DFT results

- intermetallic Co₅Ni (P2/m), -0.75% (001) biaxial strain: WC calculated bandgap 0.00 eV